Simulation summary

When MgMnAl in Pmmm is calculated with HSE (remark: doubtful), the cell volume per atom is 21.0 Å³/atom.
We ran optB88-vdW on Pt₂B in Pnnm and found that its average DOS within approximately ±0.2 eV of the Fermi level is 0.232 states/eV per atom.
We ran r²SCAN on CrInCaF₆ in P312 (on the lattice of CaInVF6) and found that its softest optical mode frequency at q = 0 (negative if unstable) is 46.68 cm⁻¹.
When CaZn2P2 in P-3m1 (+3% biaxial strain in the (0001) plane, other dimensions held) is calculated with HSE06@PBE, the theoretical minimum direct band gap is 1.445 eV.